Simulation summary

Calculations on Pm-3m ZrRu(110) on R-3m LaCuO2(01-12) with r2SCAN+rVV10 (remark: this method failed a lab check: work of separation) yield a work of separation (WoS) of 1.82 J m-2.
Calculations on an AlAs(110) [F$\bar{4}$3m]/GaSe(0001) [P6$_3$/mmc] heterostructure with r2SCAN+rVV10 with HSE06 band edges yield a barrier height for holes going from AlAs to GaSe of -0.24 eV and a barrier height for electrons going from GaSe to AlAs of -0.06 eV.
Calculations on Rb$_2$PbCl$_6$(111) [Fm$\bar{3}$m] covered by MoTe$_2$(001) [P2$_1$/m] with r2SCAN+rVV10 yield a shortest interfacial contact distance of 3.62 angstrom and a dipole potential step across the interface of -0.91 eV.
With r2SCAN+rVV10, we obtain for BaSnF₆(112̄0) on ZnGeO₃(0001) a work of separation (WoS) of 0.42 J m-2, a shortest interfacial contact distance of 2.17 angstrom and a dipole potential step across the interface of -0.15 eV.
Calculations on In$_4$Te$_3$(010) [Pnnm] covered by C(111) [Fd$\bar{3}$m] with r2SCAN+rVV10 yield a shortest interfacial contact distance of 2.26 angstrom.
Calculations on As$_2$S$_3$(010) [P2$_1$/c] covered by MoP$_2$(111) [Cmc2$_1$] with r2SCAN+rVV10 yield a shortest interfacial contact distance of 2.43 angstrom and a dipole potential step across the interface of 0.02 eV.
With r2SCAN+rVV10, we obtain for Bi$_2$Se$_3$O$_{10}$(100) [C2/c] covered by Mo$_3$Ga(100) [Pm$\bar{3}$n] (remark: this method failed a lab check: work of separation) a work of separation (WoS) of 2.74 J m-2.
With r2SCAN, we obtain for In_Si at the Ti$_5$Si$_3$(0001)/Si(111) interface (1.95×10¹⁴ atoms/cm²) (remark: another sort of site lies lower; the contact is strongly strained; an idealized interface; this method failed its lab check) an E$_{rel}$ (Ti site, Ti$_5$Si$_3$ interior, main interface site = 0) of 0.57 eV.
Calculations on AlN(0001) with a NiBi$_2$ overlayer with r2SCAN with HSE06 band edges (remark: this method failed its lab check) yield a barrier height Φ$_{Bn}$ of 2.08 eV and a barrier height Φ$_{Bp}$ of 3.52 eV.
Calculations on GeO$_2$(10$\bar{1}$0) [P3$_1$21] covered by ZrSi$_2$(001) [Cmcm] with r2SCAN+rVV10 yield a shortest interfacial contact distance of 1.68 angstrom and a dipole potential step across the interface of -0.32 eV.
Calculations on a CuGaTe$_2$(110) [I$\bar{4}$2d]/AlSb(110) [F$\bar{4}$3m] heterostructure with r2SCAN+rVV10 with HSE06 band edges (remark: this method missed its lab check) yield a barrier height for electrons going from AlSb to CuGaTe$_2$ of -0.28 eV.
With r2SCAN+rVV10 with HSE06 band edges, we obtain for a Cu$_2$CdSiS$_4$(010) [Pmn2$_1$]/As$_2$Te$_3$(001) [C2/m] heterostructure a barrier height for holes going from Cu$_2$CdSiS$_4$ to As$_2$Te$_3$ of -0.97 eV and a barrier height for electrons going from As$_2$Te$_3$ to Cu$_2$CdSiS$_4$ of 0.72 eV.
Calculations on WO$_3$(001) [P4/nmm] covered by TiRe(111) [Pm$\bar{3}$m] with r2SCAN+rVV10 (remark: this method failed a lab check: work of separation) yield a work of separation (WoS) of 2.67 J m-2.
Calculations on carbon occupying germanium or silicon sites at the interface of silicon grown on (001)-oriented Si$_{0.75}$Ge$_{0.25}$ (0.41×10¹⁴ atoms/cm²) with r2SCAN (remark: the alloy is an ordered stand-in) yield a segregation energy E$_{seg}$ from the Si$_{0.75}$Ge$_{0.25}$ interior of -0.06 eV, an interface segregation energy E$_{seg}$ with respect to bulk Si of -0.04 eV and a band offset shift (Si − Si$_{0.75}$Ge$_{0.25}$) of 0.00 eV.
With HSE06 with spin–orbit coupling, we obtain for the In$_{0.6875}$Al$_{0.3125}$As/AlAs$_{0.625}$Sb$_{0.375}$ heterojunction grown on InP(001) a barrier height for electrons going from In$_{0.6875}$Al$_{0.3125}$As to AlAs$_{0.625}$Sb$_{0.375}$ of 0.565 eV, a barrier height for holes going from In$_{0.6875}$Al$_{0.3125}$As to AlAs$_{0.625}$Sb$_{0.375}$ of -0.046 eV, a computed E$_g$(In$_{0.6875}$Al$_{0.3125}$As) of 1.003 eV and a computed E$_g$(AlAs$_{0.625}$Sb$_{0.375}$) of 1.523 eV.
Calculations on the Li(110)/ZrSiO$_4$(100) interface with r2SCAN+rVV10 yield a separation between the metal and substrate slabs of 1.31 angstrom.
With r2SCAN+rVV10, we obtain for Sr$_2$Ge(100) [Pnma] covered by TiW(100) [Fd$\bar{3}$m] [bcc (100)] (remark: this method failed a lab check: work of separation) a work of separation (WoS) of 1.96 J m-2.
With r2SCAN+rVV10, we obtain for I-42d MgGeAs2(100) on P-4m2 AlInP2(001) [zincblende (100)], fit 4 (remark: not checked against measurements) a barrier height for holes going from MgGeAs$_2$ to AlInP$_2$ of 0.28 eV and a barrier height for electrons going from AlInP$_2$ to MgGeAs$_2$ of -0.31 eV.
With HSE06, we obtain for Zr_Ni at the NiGe(010)/Ge(001) interface (1.55×10¹⁴ atoms/cm²) (remark: another sort of site lies lower; a lone dopant may differ; an idealized interface; the same calculation in r2SCAN failed its lab check) an n-type Schottky barrier height of 0.67 eV and a barrier height for hole injection from the contact of 0.08 eV.
Calculations on CdS(10$\bar{1}$0) with a ZrSi$_2$ overlayer with r2SCAN yield an areal energy density of the interface of 0.36 J m-2.
With r2SCAN+rVV10, we obtain for FeSi(110) [P2$_1$3] covered by GeSe(001) [Pnma] a work of separation (WoS) of 1.22 J m-2, a shortest interfacial contact distance of 2.28 angstrom and a dipole potential step across the interface of -1.28 eV.
With r2SCAN, we obtain for CdS(0001) with a ScPd overlayer an areal energy density of the interface of -1.08 J m-2.
With r2SCAN+rVV10, we obtain for Pb$_2$ZrTiO$_6$(110) [I4mm] [perovskite (100)] covered by Al$_2$O$_3$(100) [C2/m] a work of separation (WoS) of 1.94 J m-2, a shortest interfacial contact distance of 1.94 angstrom and a dipole potential step across the interface of 1.35 eV.
With r2SCAN with HSE06 band edges, we obtain for EuSi2 on Si(001), with segregated Te (remark: this method failed its lab check) a barrier height Φ$_{Bn}$ of 0.44 eV and a barrier height Φ$_{Bp}$ of 0.68 eV.
With r2SCAN, we obtain for a crystalline CdNb/a-Al$_2$O$_3$ stack (remark: a learned potential made the glass) a Φ$_m$,vac (separated metal slab) of 4.047 eV and an ideal work of separation with unrelaxed surfaces of 1.701 J m-2.
Calculations on NbFeSb(110) [F$\bar{4}$3m] covered by ScSi(010) [Cmcm] with r2SCAN+rVV10 yield a shortest interfacial contact distance of 2.44 angstrom and a dipole potential step across the interface of -1.43 eV.
Calculations on CaGe$_2$O$_5$(010) [P$\bar{1}$] covered by FePt(101) [P4/mmm] with r2SCAN+rVV10 yield a shortest interfacial contact distance of 1.92 angstrom and a dipole potential step across the interface of -0.24 eV.
Calculations on Se(10$\bar{1}$0) [P3$_1$21] covered by TaB$_2$(10$\bar{1}$2) [P6/mmm] with r2SCAN+rVV10 (remark: this method failed a lab check: work of separation) yield a work of separation (WoS) of 2.85 J m-2.
Calculations on F-43m CdSe(100) on F-43m InP(100), fit 2 with r2SCAN+rVV10 with HSE06 band edges yield a barrier height for holes going from CdSe to InP of -0.12 eV.
Calculations on InGaSb$_2$(112) [P$\bar{4}$m2] [zincblende (110)] covered by LiO(10$\bar{1}$2) [P6$_3$/mmc] with r2SCAN+rVV10 yield a work of separation (WoS) of 1.30 J m-2, a shortest interfacial contact distance of 1.95 angstrom and a dipole potential step across the interface of -0.50 eV.
Calculations on HfOs on amorphous Al2O3 with r2SCAN with HSE06 band edges (remark: a learned potential made the glass; doubtful) yield a barrier height Φ$_{Bp}$ of 4.525 eV.
Calculations on TaN(100) [Fm$\bar{3}$m] covered by Ni$_2$B(101) [I4/mcm] with r2SCAN+rVV10 yield a work of separation (WoS) of 3.63 J m-2, a shortest interfacial contact distance of 2.02 angstrom and a work function difference (Ni$_2$B minus TaN) of 2.03 eV.